Simulation summary

formula & space group & case & theory & remark & formation energy [eV] \\
\hline
SnPt2S4Se2 & P3m1 & V_{S} (q = 0) center (site 4 of 4), 36-atom supercell, referenced to the pure elements & r2SCAN+rVV10 & doubtful: it includes the strain energy of another functional's geometry & 2.37 \\
K3TiNb2O9 & P-3m1 & V_{K} (q = 0) center (site 2 of 2), 30-atom supercell, referenced to the pure elements & MACE-MPA-0 (machine-learned potential) & - & 4.33 \\
In5Al & Cmmm & V_{In} (q = 0) center (site 1 of 3), Al-rich environment, 36 atoms per supercell & DFT (PBEsol) & doubtful & 0.16 \\
ordered In0.2Ga0.8N & Cm & V_{Ga} (q = 0) center (site 3 of 4), 30-atom supercell, referenced to the pure elements & HSE06 hybrid DFT & doubtful: it includes the strain energy of another functional's geometry & 7.73 \\
KTaO3 & Cmmm & neutral H interstitial, 30-atom cell, from the pure elements & WC & doubtful: it includes the strain energy of another functional's geometry & 0.90 \\
Mg7Au2In & I4/mmm & Mg_{Au} (q = 0) center, 50-atom supercell, referenced to the pure elements & BLYP & doubtful: it includes the strain energy of another functional's geometry & 2.90 \\
Rb2Cd5As4 & Cmcm & V_{As} (q = 0) center (site 2 of 2), 44-atom supercell, referenced to the pure elements & OFR2 & doubtful: it includes the strain energy of another functional's geometry & 2.16 \\
RhCoZnGa & F-43m & Rh_{Co} (q = 0) center, 32-atom supercell, referenced to the pure elements & HSE06 hybrid DFT & doubtful: it includes the strain energy of another functional's geometry & -1.81 \\
Ti5VAu2 & P-4m2 & neutral Au vacancy, 32-atom cell, from the pure elements & vdW-DF-C09 & doubtful: it includes the strain energy of another functional's geometry & 4.66 \\
Lu2AlNbO7 & Cm & Nb_{i} (q = 0) center, 33-atom supercell, referenced to the pure elements & HSE06 hybrid DFT & - & 4.08 \\
TaW2B4 & Immm & neutral H interstitial, 35-atom cell, from the pure elements & PET-OMat-S (machine-learned potential) & - & 1.66 \\
Nb6WZn & I4/mmm & neutral Nb vacancy (8-fold site), 32-atom cell, from the pure elements & r2SCAN meta-GGA & - & 2.76 \\
InB5N4As2 & Cm & V_{B} (q = 0) center (site 3 of 5), 36-atom supercell, referenced to the pure elements & r2SCAN meta-GGA & - & -0.58 \\
Pt2CuAl & Pmmm & neutral Pt vacancy, 32-atom cell, from the pure elements & HSE06 hybrid DFT & doubtful: it includes the strain energy of another functional's geometry & 2.24 \\
HfSSe & - & neutral S vacancy in a sheet, 36-atom cell, from the pure elements & r2SCAN meta-GGA & - & 3.98 \\
Si6CGe5 & C222 & neutral Ge interstitial, 24-atom cell, from the pure elements & mBEEF & doubtful: it includes the strain energy of another functional's geometry & 3.48 \\
Pb7S2Se3Te2 & P-1 & V_{Pb} (q = 0) center (next to 1 S and 5 Se), 28-atom supercell, referenced to the pure elements & r2SCAN meta-GGA & - & 2.39 \\
CuInSn & R-3m & H_{i} (q = 0) center, 24-atom supercell, referenced to the pure elements & r2SCAN meta-GGA & - & 0.89 \\
CaSc2Pd2 & P4/mbm & V_{Ca} (q = 0) center, 30-atom supercell, referenced to the pure elements & r2SCAN meta-GGA & - & 1.00 \\
AgHg2InSe4 & I-42m & neutral Se interstitial, 32-atom cell, from the pure elements & DFT-LDA & doubtful: it includes the strain energy of another functional's geometry & 1.23 \\
CaZn4Ge3 & P4/mmm & V_{Ca} (q = 0) center, 32-atom supercell, referenced to the pure elements & r2SCAN+D3(BJ) & - & 2.46 \\
V5Se2S2 & C2/m & v_{V} (q = 0) center (next to 2 S, 2 Se and 8 V), 27-atom supercell, referenced to the pure elements & HSE06 hybrid DFT & doubtful: it includes the strain energy of another functional's geometry & 2.34 \\
Ga3B3NAs5 & P2 & neutral B vacancy (next to 4 As), 24-atom cell, from the pure elements & r2SCAN+rVV10 & doubtful & 0.30 \\
Y2Sc2Ge2N & I4/mmm & Y_{Sc} (q = 0) center, 35-atom supercell, referenced to the pure elements & PET-MAD-S 1.6 (machine-learned potential) & - & 0.77 \\